## Co5Ni2, (001) film, about 11 Å thick ({210} on the underlying cubic axes), with Fe for the outermost Co
PBEsol+DMFT results
theoretical energy gap: 0.00 eV

## AgIn (P6/mmm), (10-10) surface, 13.1 Å film
r²SCAN+SOC results
theoretical energy gap: 0.00 eV

## ScCuGe (scandium copper germanide) (P-62m), (10-10) surface plane, 5.6 Å thick layer
HSE06 results
theoretical energy gap: 0.00 eV

## Ag3MnF7 (Cm), (010) surface, 3.5 Å film
HSE06 results
theoretical energy gap: 3.14 eV

## UCu2Ge2 (I4/mmm)
PBEsol+SOC results
theoretical energy gap: 0.00 eV
measured: band gap = 0 eV (ThCr2Si2 type, a metal, no gap)

## FeCo2Ni (P4mm), (110) surface, 5.2 Å film
HSE06 results
theoretical energy gap: 0.00 eV

## MgYAl4 (Immm), (100) surface, 11.2 Å film
MS-B86bl results
theoretical energy gap: 0.00 eV

## ScZrCoSi<sub>2</sub> (scandium zirconium cobalt silicide) (C2/m)
HSEsol results
theoretical energy gap: 0.00 eV